Computed values

crystal & space group & case & theory & strain along the (001) plane normal [%] \\
\hline
Al$_2$YLaO$_6$ & I-42m, no. 121 & biaxial ε$_∥$ = -0.8%, (001) plane & DFT-PBEsol & 0.598 \\
NbMoRu6 & P4/mmm & +3% biaxial strain in the (001) plane & DFT-r2SCAN & -3.293 \\
Nb$_2$SrPbO$_6$ & P4/mmm, no. 123 & biaxial ε$_∥$ = -1.2%, (001) plane & DFT-r2SCAN & 0.861 \\
Ti2Ru3RhAl2 & P4/mmm & -1% biaxial strain in the (001) plane & DFT-r2SCAN & 0.680 \\
ZrO2 & P42/nmc & -3% biaxial strain in the (001) plane & DFT-PBE & 1.571 \\
ordered Mg$_{0.5}$Zn$_{0.5}$F$_2$ & P-42$_1$m, no. 113 & biaxial ε$_∥$ = +2%, (001) plane & DFT-PBE & -1.445 \\
HfZrGe2O8 & I-4 & +0.75% biaxial strain in the (001) plane & DFT-PBEsol & -0.613 \\
Ni$_2$CaO$_4$ & I4$_1$/a, no. 88 & biaxial ε$_∥$ = +2.4%, (001) plane & DFT-PBEsol & -1.320 \\
ordered Ge$_{0.25}$Si$_{0.75}$ & P-4m2, no. 115 & biaxial ε$_∥$ = -3%, (001) plane & DFT-PBEsol & 2.378 \\
InSc$_2$Y$_2$N$_5$ & I4/mmm, no. 139 & biaxial ε$_∥$ = -1.6%, (001) plane & DFT-PBEsol & 1.022 \\
CuAu-ordered GaAlN2 & P-4m2 & +2% biaxial strain in the (001) plane & DFT-PBE & -2.187 \\
Pt$_2$Ti$_2$SiGe & P-4m2, no. 115 & biaxial ε$_∥$ = +0.8%, (001) plane & DFT-PBE & -0.956 \\